- Co at the (10-11)[1-210] symmetric tilt grain boundary in hcp Ru, substituting for Ru 1.9 Å from the boundary plane, one solute atom per 0.66 nm²: r²SCAN (remark: this method missed its lab check) E_seg relative to a substitutional site in bulk Ru (negative if bound) -0.10 eV